Calculated properties

ordered SnS1.5Se0.5 (Pm); r²SCAN+rVV10 (remark: doubtful); hole mass (harmonic mean over directions): 0.736 m_e
ScInAlGaO6 (R3); DFT-r2SCAN (remark: doubtful); hole mass (harmonic mean over directions): 1.563 m_e
BaNbSbO6 (P312); DFT-PBE; hole mass (harmonic mean over directions): 2.023 m_e; shear modulus (Hill average): 34.33 GPa; Young's modulus (Hill average): 90.50 GPa; highest zone-centre vibration of the computed cell: 681.1 cm⁻¹; Poisson's ratio (Hill average): 0.318; longitudinal speed of sound in a polycrystal: 5.025 km/s
AlIn2Ga3P6 (Cm); DFT-PBE; hole mass (harmonic mean over directions): 0.227 m_e